First-principles data

formula; symmetry; system; functional; remark; result
γ-CuTi-type TiAg; -; +1.6% axial strain in the [110] direction; PBEsol+DMFT; -; "largest long-lived d-shell local moment in the paramagnetic state 0.072 μ_B; maximum equal-time d-shell moment 1.673 μ_B; quasiparticle mass renormalization 1.129"
orthorhombic CrCu5; Cmmm; -; PBEsol+DMFT; not the ground state; "largest long-lived d-shell local moment in the paramagnetic state 4.087 μ_B; maximum equal-time d-shell moment 4.205 μ_B"
Nb2GaC MAX phase; P6_3/mmc; -; PBEsol+DMFT; -; "largest long-lived d-shell local moment in the paramagnetic state 0.090 μ_B; maximum equal-time d-shell moment 1.694 μ_B; quasiparticle mass renormalization 1.083"
tetragonal YTi2Ru3; P4/mmm; -; PBEsol+DMFT; -; "largest long-lived d-shell local moment in the paramagnetic state 0.023 μ_B; maximum equal-time d-shell moment 1.547 μ_B; quasiparticle mass renormalization 1.103"